BaPdZn2Si (space group I4mm), +1.5% shear strain between [110] and [001] by SevenNet-l3i5 (machine-learned potential) → energy relative to the unstrained cell 0.434 meV/atom, shear stress 0.432 GPa
In3SbSeS (space group Cmcm) by HISS+SOC (remark: doubtful: the cell and its end members may not have kept one structure) → energy of mixing from In3SbSe2 and In3SbS2 in the I4/mmm structure 0.739 meV/atom
Sc4SnC2Se (space group P-6m2) by hybrid DFT (HSE06) → density of states within about 0.2 eV of the Fermi level 0.172 states/eV per atom
Sc2HfO2 (space group Immm), on the lattice of Sc2HfN2 by DFT (r2SCAN) → density of states within about 0.2 eV of the Fermi level 0.675 states/eV per atom
PbZn4S4Te (space group R3m) by MACE-MPA-0 (machine-learned potential) → lowest optical phonon at the zone centre (negative if imaginary) 11.06 cm⁻¹
Ga5AsSb4 (space group R3m) by PBEsol+D3(BJ) → density of states within about 0.2 eV of the Fermi level 0.036 states/eV per atom
NbVMo2 (space group Fm-3m) by vdW-DF-C09 → computed band gap 0.00 eV
InAl3AsSb3 (space group R3m) by DFT (r2SCAN) → density 4.535 g/cm³, mean distance to the nearest neighbour 2.617 Å, lattice constant a 4.345 Å, lattice constant c 42.72 Å, mean distance from the In site to its 4 nearest neighbours 2.766 Å